With optB88-vdW, we obtain for cubic Ba$_2$SrFeO$_6$ (Fm$\bar{3}$m, cubic) an atomic volume of 15.2 A^3/atom. Calculations on Cu2In3Bi2 (C2/m) with GGA-PBEsol yield an atomic volume of 22.7 A^3/atom. With HSE06, we obtain for La4Ag3Li (Pmm2) a density of states within about 0.2 eV of the Fermi energy of 0.736 states/eV per atom. Calculations on tetragonal Ba$_2$RuNbO$_6$ (P4/mmm, tetragonal) (P4/mmm order with 67% unlike pairs) with r²SCAN yield a largest local spin magnetic moment μ$_{spin}$ of 0.759 μ_B and a total energy with respect to the Fm$\bar{3}$m-ordered phase of 11.48 meV per atom. Calculations on trigonal BaFeSbO$_6$ (P312, trigonal) (spins alternating (10-10) planes) with r²SCAN yield a largest local spin magnetic moment μ$_{spin}$ of 2.539 μ_B and an E − E$_{FM}$ (reference started ferromagnetic) of -8.20 meV per Fe atom. With GGA-PBEsol, we obtain for Zn3STe2 (P3m1) (+0.5% uniaxial strain along [1-100]) (remark: doubtful: the gap is so narrow that the bands may be inverted) an electron band mass of 0.11 m_e. With GGA-PBEsol, we obtain for rhombohedral MoPF$_6$ (R$\bar{3}$, rhombohedral) a calculated band gap E$_g$ of 1.27 eV. Calculations on tetragonal Co$_3$Sn$_2$Sb (P4/mmm, tetragonal) with r²SCAN yield a near-E$_F$ spin polarization of 25.37 % and a largest local spin magnetic moment μ$_{spin}$ of 1.300 μ_B.